LaP7 (P21/c): calculated and measured properties

Density. Calculations give 3.64 g/cm³ with HSE06, 3.63 g/cm³ with r²SCAN+rVV10 and 3.57 g/cm³ with r2SCAN. Experiment gives 3.67 g/cm³ (single crystal, X-ray diffraction).